Relaxed structures from a DFT study of interstitial W at the Frank partial of vacancy type in Si (Fd-3m)

They can include metastable forms and reference structures, such as a clean host or a free molecule. Learned potentials proposed many of the starting structures, and made any amorphous part.

The defect in the dipole's cell (Si616W, charge -2, net moment 2 μB), relaxed in r2SCAN:
617
Lattice="21.269 -20.057 -2.2998 19.0102 20.057 1.6686 0 0 15.3992" pbc="T T T"
Si 34.03 -6.137 -0.561
Si 34.063 -3.763 -0.563
Si 36.264 -2.819 -0.587
Si 36.307 -0.42 -0.605
Si 31.851 -7.132 -0.53
Si 29.534 -3.556 -0.526
Si 22.944 -13.41 -0.352
Si 22.987 -11.062 -0.359
Si 29.693 -10.65 -0.436
Si 25.215 -10.217 -0.388
Si 25.25 -7.871 -0.391
Si 20.755 -7.276 -0.357
Si 27.428 -6.927 -0.43
Si 20.782 -4.961 -0.359
Si 27.422 -4.591 -0.43
Si 22.993 -4.172 -0.376
Si 23.003 -1.873 -0.361
Si 18.657 -1.135 -0.388
Si 25.18 -1.07 -0.399
Si 18.358 -17.288 -0.324
Si 20.64 -16.536 -0.333
Si 20.684 -14.188 -0.33
Si 16.121 -13.319 -0.291
Si 16.173 -10.949 -0.287
Si 18.461 -10.331 -0.322
Si 18.509 -8.007 -0.334
Si 14.021 -6.859 -0.289
Si 14.049 -4.529 -0.327
Si 16.36 -4.159 -0.346
Si 24.967 1.187 -0.265
Si 11.74 -9.672 -0.183
Si 11.726 -7.291 -0.155
Si 7.333 -6.021 -0.073
Si 7.372 -3.615 -0.032
Si 9.648 -2.877 -0.04
Si 0.531 0.388 0.043
Si 2.783 -0.379 0.059
Si 7.29 0.432 0.143
Si 9.532 -0.355 0.254
Si 29.319 1.215 0.429
Si 30.802 -0.478 1.18
Si 13.21 -1.368 1.266
Si 33.096 -0.601 1.295
Si 39.671 -0.384 1.335
Si 37.424 0.383 1.331
Si 30.322 3.283 1.292
Si 30.733 -6.449 1.429
Si 30.747 -4.061 1.417
Si 32.94 -3.014 1.366
Si 15.492 -1.141 1.419
Si 32.72 3.636 1.364
Si 32.847 6.077 1.412
Si 26.331 -13.289 1.548
Si 26.368 -10.919 1.535
Si 28.557 -9.94 1.501
Si 28.596 -7.561 1.494
Si 24.13 -7.142 1.543
Si 24.16 -4.802 1.55
Si 26.36 -3.858 1.534
Si 19.726 -1.906 1.522
Si 21.894 -1.139 1.549
Si 15.45 1.122 1.52
Si 28.497 7.49 1.524
Si 28.483 9.845 1.545
Si 21.8 -17.292 1.592
Si 24.066 -16.502 1.582
Si 17.259 -14.13 1.623
Si 24.096 -14.143 1.572
Si 19.543 -13.43 1.6
Si 19.595 -11.087 1.598
Si 21.854 -10.322 1.572
Si 15.094 -10.074 1.647
Si 21.899 -7.983 1.566
Si 15.112 -7.73 1.629
Si 17.406 -7.226 1.592
Si 17.447 -4.927 1.576
Si 19.674 -4.212 1.564
Si 12.97 -3.646 1.597
Si 26.27 -1.519 1.607
Si 21.824 1.163 1.622
Si 17.561 1.942 1.588
Si 23.907 4.221 1.633
Si 26.219 7.003 1.618
Si 21.752 8.057 1.647
Si 24.043 11.02 1.619
Si 24.066 13.375 1.634
Si 12.818 -10.615 1.72
Si 23.986 1.942 1.682
Si 17.344 4.217 1.671
Si 12.749 4.394 1.74
Si 26.175 4.679 1.659
Si 19.539 5.007 1.654
Si 19.519 7.314 1.672
Si 14.962 7.782 1.717
Si 14.999 10.139 1.727
Si 21.768 10.376 1.653
Si 17.22 11.032 1.694
Si 17.255 13.384 1.7
Si 19.505 14.189 1.675
Si 19.535 16.538 1.688
Si 21.805 17.298 1.674
Si 8.392 -6.945 1.841
Si 10.647 -6.342 1.796
Si 10.66 -3.93 1.843
Si 12.775 6.767 1.76
Si 10.546 10.535 1.782
Si 3.947 -3.535 1.923
Si 6.221 -2.79 1.909
Si 10.67 3.12 1.939
Si 6.191 3.639 1.945
Si 6.205 6.026 1.919
Si 8.388 7.011 1.887
Si 6.165 -0.385 2.042
Si 3.922 0.404 1.997
Si 3.949 2.792 1.957
Si 28.021 0.052 2.091
Si 10.562 0.66 2.237
Si 12.621 -0.128 3.134
Si 29.793 -0.987 3.215
Si 34.067 0.373 3.233
Si 34.03 -6.119 3.308
Si 34.054 -3.734 3.305
Si 36.262 -2.81 3.267
Si 36.299 -0.412 3.254
Si 33.921 2.802 3.272
Si 36.207 3.557 3.271
Si 29.695 -10.652 3.422
Si 31.866 -7.15 3.35
Si 27.459 -6.871 3.433
Si 29.595 -3.369 3.365
Si 16.518 -1.895 3.354
Si 18.674 -1.14 3.438
Si 14.238 1.573 3.438
Si 29.536 4.123 3.378
Si 29.57 6.509 3.423
Si 31.832 7.052 3.363
Si 18.36 -17.284 3.53
Si 20.642 -16.533 3.519
Si 20.688 -14.183 3.522
Si 22.949 -13.402 3.5
Si 22.995 -11.052 3.494
Si 18.458 -10.339 3.529
Si 25.227 -10.197 3.466
Si 18.496 -8.017 3.516
Si 25.269 -7.842 3.465
Si 20.739 -7.295 3.494
Si 20.754 -4.984 3.491
Si 14.049 -4.534 3.521
Si 27.484 -4.51 3.459
Si 16.361 -4.161 3.5
Si 22.959 -4.211 3.479
Si 22.862 -1.921 3.502
Si 24.99 -1.107 3.522
Si 18.608 1.16 3.495
Si 20.758 1.934 3.535
Si 25.131 7.84 3.543
Si 25.136 10.176 3.539
Si 27.409 10.74 3.485
Si 16.139 -13.321 3.562
Si 16.173 -10.955 3.565
Si 14.018 -6.866 3.56
Si 24.947 1.161 3.648
Si 27.265 3.725 3.551
Si 13.954 3.85 3.639
Si 20.634 4.241 3.572
Si 16.142 4.803 3.607
Si 22.838 4.977 3.565
Si 16.131 7.129 3.633
Si 22.857 7.28 3.565
Si 18.352 7.991 3.602
Si 18.371 10.324 3.613
Si 20.62 11.109 3.583
Si 20.652 13.447 3.594
Si 16.11 14.119 3.633
Si 22.925 14.165 3.566
Si 16.136 16.482 3.638
Si 18.385 17.296 3.619
Si 11.739 -9.689 3.666
Si 11.724 -7.302 3.693
Si 11.636 7.453 3.699
Si 11.684 9.833 3.705
Si 13.859 10.843 3.664
Si 13.898 13.212 3.669
Si 7.331 -6.015 3.777
Si 7.371 -3.61 3.817
Si 9.649 -2.875 3.81
Si 27.234 1.402 3.823
Si 9.53 6.284 3.811
Si 2.781 -0.377 3.913
Si 0.53 0.39 3.901
Si 7.332 2.86 3.874
Si 9.518 3.863 3.858
Si 7.291 0.434 3.992
Si 9.533 -0.354 4.103
Si 13.226 -1.371 5.113
Si 32.971 -0.474 5.14
Si 30.749 0.294 5.06
Si 32.903 -2.922 5.209
Si 39.663 -0.382 5.193
Si 37.412 0.387 5.19
Si 30.554 2.919 5.217
Si 32.825 3.649 5.237
Si 30.731 -6.422 5.283
Si 30.759 -4.018 5.273
Si 15.512 -1.143 5.265
Si 32.873 6.079 5.271
Si 21.796 -17.291 5.447
Si 24.063 -16.5 5.435
Si 24.096 -14.141 5.424
Si 26.331 -13.285 5.4
Si 26.371 -10.912 5.388
Si 21.85 -10.326 5.423
Si 28.558 -9.931 5.353
Si 21.888 -7.991 5.418
Si 28.604 -7.548 5.351
Si 17.394 -7.237 5.444
Si 24.118 -7.151 5.396
Si 17.433 -4.938 5.428
Si 24.129 -4.819 5.407
Si 19.657 -4.225 5.419
Si 26.319 -3.876 5.395
Si 12.972 -3.648 5.445
Si 19.672 -1.918 5.384
Si 21.823 -1.149 5.426
Si 15.466 1.12 5.357
Si 17.58 1.936 5.419
Si 26.225 6.953 5.445
Si 28.509 7.424 5.365
Si 28.489 9.802 5.387
Si 17.264 -14.131 5.484
Si 19.546 -13.431 5.455
Si 19.593 -11.09 5.451
Si 15.086 -10.087 5.498
Si 15.102 -7.742 5.48
Si 26.12 -1.568 5.502
Si 21.751 1.153 5.481
Si 23.898 1.918 5.55
Si 17.342 4.21 5.516
Si 23.915 4.197 5.484
Si 26.203 4.617 5.464
Si 19.532 5.001 5.499
Si 19.518 7.31 5.517
Si 21.75 8.054 5.492
Si 21.766 10.374 5.499
Si 17.218 11.033 5.545
Si 24.039 11.026 5.464
Si 24.064 13.38 5.481
Si 19.504 14.191 5.526
Si 19.534 16.54 5.54
Si 21.803 17.301 5.525
Si 12.81 -10.631 5.573
Si 10.648 -6.346 5.643
Si 12.749 4.393 5.59
Si 12.774 6.765 5.611
Si 14.961 7.779 5.569
Si 14.999 10.136 5.582
Si 17.254 13.385 5.553
Si 8.393 -6.951 5.681
Si 10.662 -3.932 5.69
Si 8.388 7.009 5.741
Si 10.553 10.523 5.65
Si 3.947 -3.532 5.772
Si 6.22 -2.784 5.757
Si 27.723 0.147 5.835
Si 3.924 0.406 5.848
Si 3.945 2.793 5.809
Si 10.67 3.118 5.788
Si 6.188 3.638 5.797
Si 6.204 6.025 5.772
Si 6.167 -0.381 5.892
Si 10.567 0.659 6.085
Si 29.683 -0.7 6.926
Si 12.63 -0.127 6.976
Si 34.021 -6.086 7.147
Si 34.031 -3.687 7.141
Si 29.587 -3.193 7.143
Si 36.254 -2.803 7.117
Si 36.267 -0.407 7.109
Si 34.02 0.383 7.097
Si 36.228 3.558 7.14
Si 31.866 -7.134 7.196
Si 16.513 -1.897 7.218
Si 33.954 2.808 7.162
Si 29.573 3.992 7.202
Si 29.58 6.425 7.249
Si 31.828 7.032 7.216
Si 22.997 -11.047 7.345
Si 29.697 -10.649 7.27
Si 25.23 -10.185 7.316
Si 25.276 -7.825 7.314
Si 20.729 -7.302 7.347
Si 27.469 -6.833 7.28
Si 20.739 -4.994 7.347
Si 27.506 -4.453 7.299
Si 22.94 -4.219 7.34
Si 18.668 -1.142 7.317
Si 14.25 1.571 7.277
Si 27.41 10.728 7.317
Si 18.355 -17.285 7.403
Si 20.64 -16.533 7.381
Si 20.687 -14.183 7.378
Si 22.95 -13.399 7.353
Si 16.129 -13.328 7.418
Si 16.166 -10.961 7.418
Si 18.451 -10.345 7.381
Si 18.488 -8.024 7.368
Si 14.016 -6.868 7.411
Si 14.046 -4.536 7.372
Si 16.357 -4.163 7.353
Si 22.794 -1.935 7.378
Si 24.902 -1.116 7.426
Si 18.578 1.157 7.353
Si 20.719 1.933 7.4
Si 27.264 3.726 7.383
Si 20.625 4.24 7.417
Si 22.829 4.974 7.404
Si 22.853 7.276 7.408
Si 25.129 7.831 7.362
Si 18.353 7.988 7.448
Si 25.136 10.169 7.37
Si 20.62 11.109 7.429
Si 20.653 13.447 7.442
Si 22.924 14.169 7.412
Si 11.736 -9.69 7.514
Si 11.721 -7.303 7.543
Si 24.841 1.153 7.523
Si 13.956 3.845 7.485
Si 16.143 4.797 7.454
Si 16.134 7.123 7.479
Si 18.373 10.322 7.46
Si 13.861 10.846 7.519
Si 13.9 13.217 7.526
Si 16.112 14.122 7.486
Si 16.134 16.487 7.49
Si 18.384 17.299 7.472
Si 7.33 -6.01 7.615
Si 11.64 7.445 7.555
Si 11.691 9.823 7.565
Si 7.372 -3.608 7.661
Si 9.65 -2.876 7.657
Si 27.114 1.427 7.661
Si 7.332 2.859 7.723
Si 9.519 3.861 7.708
Si 9.532 6.28 7.663
Si 2.785 -0.377 7.764
Si 0.534 0.391 7.75
Si 7.293 0.432 7.841
Si 9.536 -0.355 7.95
Si 13.218 -1.366 8.963
Si 32.854 -0.463 8.987
Si 39.664 -0.383 9.037
Si 30.583 0.342 8.987
Si 37.413 0.386 9.029
Si 30.71 -6.376 9.1
Si 30.716 -3.947 9.076
Si 32.877 -2.908 9.061
Si 15.501 -1.141 9.121
Si 30.518 2.934 9.139
Si 32.803 3.64 9.107
Si 32.861 6.072 9.134
Si 26.333 -13.282 9.248
Si 26.372 -10.908 9.235
Si 28.557 -9.922 9.196
Si 28.601 -7.535 9.194
Si 24.12 -7.143 9.244
Si 26.332 -3.857 9.244
Si 15.452 1.123 9.212
Si 28.506 7.418 9.179
Si 28.488 9.797 9.214
Si 21.805 -17.292 9.298
Si 24.069 -16.5 9.284
Si 17.248 -14.141 9.341
Si 24.099 -14.14 9.274
Si 19.534 -13.436 9.307
Si 19.588 -11.094 9.302
Si 21.848 -10.325 9.274
Si 15.084 -10.083 9.349
Si 21.89 -7.989 9.267
Si 15.104 -7.738 9.332
Si 17.396 -7.234 9.296
Si 17.434 -4.935 9.281
Si 24.139 -4.808 9.258
Si 19.657 -4.221 9.277
Si 12.971 -3.644 9.294
Si 19.688 -1.915 9.265
Si 21.843 -1.145 9.331
Si 21.718 1.155 9.343
Si 17.562 1.938 9.277
Si 23.899 4.205 9.323
Si 26.175 4.665 9.27
Si 19.532 5.005 9.348
Si 26.214 6.986 9.271
Si 21.747 8.056 9.335
Si 21.766 10.375 9.343
Si 24.038 11.028 9.299
Si 24.064 13.381 9.323
Si 12.809 -10.623 9.424
Si 26.113 -1.55 9.363
Si 23.853 1.927 9.434
Si 17.341 4.213 9.367
Si 12.753 4.383 9.439
Si 19.516 7.312 9.364
Si 14.967 7.772 9.417
Si 15.007 10.129 9.428
Si 17.223 11.03 9.394
Si 17.26 13.383 9.401
Si 19.508 14.189 9.375
Si 19.536 16.538 9.39
Si 21.806 17.3 9.376
Si 8.39 -6.937 9.518
Si 10.647 -6.34 9.491
Si 10.661 -3.928 9.539
Si 12.782 6.753 9.46
Si 10.552 10.533 9.497
Si 3.95 -3.539 9.622
Si 6.223 -2.791 9.607
Si 10.672 3.115 9.637
Si 6.19 3.639 9.645
Si 6.205 6.026 9.621
Si 8.388 7.012 9.589
Si 6.17 -0.386 9.741
Si 27.633 0.247 9.684
Si 3.928 0.405 9.697
Si 3.948 2.792 9.658
Si 10.565 0.657 9.935
Si 12.624 -0.128 10.831
Si 29.507 -0.765 10.894
Si 36.264 -0.413 10.935
Si 34.012 0.374 10.904
Si 31.859 -7.138 11.002
Si 34.025 -6.112 10.976
Si 34.038 -3.724 10.961
Si 29.547 -3.224 10.985
Si 36.252 -2.812 10.959
Si 36.186 3.547 11.007
Si 29.697 -10.653 11.108
Si 27.457 -6.846 11.126
Si 16.505 -1.893 11.071
Si 14.245 1.571 11.138
Si 33.887 2.796 11.054
Si 29.511 4.088 11.066
Si 29.555 6.482 11.085
Si 31.812 7.042 11.07
Si 27.404 10.752 11.141
Si 18.36 -17.287 11.242
Si 20.643 -16.534 11.225
Si 20.688 -14.184 11.225
Si 22.949 -13.4 11.201
Si 22.996 -11.049 11.193
Si 18.443 -10.349 11.229
Si 25.227 -10.189 11.164
Si 18.492 -8.024 11.218
Si 25.273 -7.831 11.161
Si 20.737 -7.294 11.197
Si 20.757 -4.982 11.197
Si 14.048 -4.527 11.222
Si 27.487 -4.476 11.158
Si 16.358 -4.158 11.205
Si 22.962 -4.198 11.197
Si 18.656 -1.136 11.174
Si 18.562 1.163 11.212
Si 27.211 3.811 11.176
Si 25.117 7.863 11.193
Si 25.13 10.192 11.211
Si 16.088 -13.351 11.266
Si 16.154 -10.974 11.266
Si 14.02 -6.857 11.26
Si 22.911 -1.906 11.258
Si 20.697 1.943 11.258
Si 13.957 3.846 11.339
Si 20.625 4.25 11.267
Si 16.145 4.797 11.307
Si 22.83 4.988 11.25
Si 16.137 7.123 11.331
Si 22.847 7.289 11.253
Si 18.357 7.987 11.3
Si 18.376 10.32 11.311
Si 20.624 11.106 11.279
Si 20.656 13.444 11.292
Si 16.114 14.121 11.33
Si 22.929 14.16 11.263
Si 16.134 16.486 11.334
Si 18.384 17.297 11.319
Si 11.739 -9.669 11.36
Si 11.726 -7.288 11.392
Si 25.056 -1.103 11.383
Si 24.859 1.168 11.369
Si 11.643 7.439 11.397
Si 11.696 9.815 11.401
Si 13.862 10.844 11.355
Si 13.902 13.217 11.353
Si 7.333 -6.021 11.47
Si 7.373 -3.615 11.514
Si 9.649 -2.877 11.509
Si 9.534 6.277 11.508
Si 2.787 -0.381 11.61
Si 0.537 0.39 11.595
Si 27.112 1.535 11.553
Si 7.333 2.857 11.572
Si 9.519 3.859 11.556
Si 7.293 0.43 11.691
Si 9.534 -0.356 11.801
Si 13.211 -1.366 12.817
Si 30.722 -6.431 12.926
Si 30.718 -4.025 12.896
Si 32.919 -3.028 12.915
Si 33.101 -0.622 12.853
Si 39.663 -0.385 12.877
Si 30.877 -0.103 12.868
Si 37.411 0.384 12.866
Si 28.558 -9.941 13.039
Si 28.596 -7.564 13.031
Si 15.493 -1.14 12.973
Si 30.155 2.94 13.044
Si 32.591 3.561 12.965
Si 32.806 6.024 12.981
Si 28.479 7.518 12.993
Si 28.477 9.865 13.048
Si 21.805 -17.294 13.143
Si 24.069 -16.503 13.131
Si 24.097 -14.144 13.121
Si 26.332 -13.289 13.094
Si 19.594 -11.086 13.147
Si 26.369 -10.919 13.08
Si 21.855 -10.312 13.121
Si 21.911 -7.969 13.114
Si 17.408 -7.221 13.144
Si 24.145 -7.108 13.091
Si 17.445 -4.925 13.13
Si 24.2 -4.757 13.098
Si 19.668 -4.213 13.123
Si 26.383 -3.708 13.082
Si 12.97 -3.645 13.146
Si 19.698 -1.908 13.105
Si 15.454 1.123 13.072
Si 17.565 1.941 13.143
Si 26.17 4.749 13.093
Si 26.195 7.056 13.114
Si 17.248 -14.137 13.177
Si 19.536 -13.431 13.15
Si 15.101 -10.057 13.195
Si 15.117 -7.718 13.179
Si 26.633 -1.323 13.16
Si 21.853 -1.135 13.158
Si 21.71 1.165 13.192
Si 17.343 4.216 13.222
Si 23.908 4.229 13.173
Si 19.536 5.006 13.203
Si 19.521 7.313 13.22
Si 21.753 8.058 13.191
Si 21.769 10.376 13.198
Si 17.223 11.03 13.242
Si 24.044 11.018 13.161
Si 17.259 13.382 13.249
Si 24.067 13.373 13.18
Si 19.508 14.187 13.224
Si 19.537 16.536 13.237
Si 21.807 17.297 13.224
Si 12.831 -10.585 13.27
Si 10.647 -6.341 13.344
W 28.7 0.578 13.312
Si 23.84 1.949 13.256
Si 12.751 4.388 13.291
Si 12.778 6.759 13.31
Si 14.965 7.776 13.264
Si 15.004 10.133 13.273
Si 10.551 10.529 13.322
Si 8.392 -6.947 13.383
Si 10.66 -3.93 13.392
Si 8.39 7.008 13.433
Si 3.949 -3.539 13.472
Si 6.223 -2.793 13.458
Si 3.927 0.403 13.545
Si 3.951 2.791 13.507
Si 10.669 3.117 13.487
Si 6.192 3.637 13.494
Si 6.206 6.024 13.467
Si 6.169 -0.387 13.591
Si 10.56 0.659 13.786
Si 29.608 -1.254 14.734
Si 12.618 -0.126 14.684
Si 27.133 1.801 14.661
Si 34.073 0.362 14.792
Si 33.886 2.792 14.833
Si 36.184 3.549 14.831
Si 29.488 4.411 14.835
Si 16.505 -1.893 14.917
Si 29.541 6.708 14.923
Si 31.83 7.094 14.906
Si 14.238 1.573 14.99
Si 27.409 10.737 15.017
Si 18.583 1.164 15.073
Si 20.725 1.942 15.125
Si 27.223 4.042 15.069
Si 20.634 4.248 15.123
Si 22.839 4.992 15.104
Si 22.853 7.291 15.115
Si 25.13 7.842 15.084
Si 25.135 10.177 15.084
Si 20.624 11.107 15.132
Si 20.655 13.445 15.143
Si 22.929 14.16 15.116
Si 13.956 3.849 15.19
Si 16.144 4.803 15.158
Si 16.134 7.129 15.182
Si 11.638 7.451 15.246
Si 18.356 7.99 15.152
Si 11.685 9.832 15.247
Si 18.375 10.323 15.162
Si 13.86 10.843 15.203
Si 13.898 13.213 15.199
Si 16.111 14.118 15.178
Si 16.134 16.482 15.179
Si 18.384 17.295 15.165
Si 7.333 2.858 15.422
Si 9.519 3.862 15.406
Si 9.532 6.283 15.358
